Computed values

cubic zinc nitride / DFT-r2SCAN / formation energy per atom 0.0 eV/atom; vs experiment: formation enthalpy -22.2 kJ/mol (cubic D5_3 type, 298 K)